DFT results

An O atom (bonded to 2 In, 1 Ga and 1 Zn; 3.82 Å from the defect) at interstitial H (charge -1; as H on metal; nearest metals Ga at 1.6 Å, In at 2.5 Å, In at 2.5 Å, Zn at 2.6 Å and Ga at 2.6 Å) in amorphous InGaZnO4 of low density (5.53 g/cm³) was studied in r2SCAN meta-GGA (remark: not checked against measurements; a learned potential made the glass; usually not the lowest form at this charge; without the cell's charged background, about 0.2 eV higher per unit of positive charge; with the core hole its sign may differ), where its O 1s binding energy shift in the initial-state approximation, relative to the O mean in the pristine film equals 0.15 eV and its initial-state contribution to the O 1s binding energy shift, referenced to the same atom with no defect present equals -0.14 eV.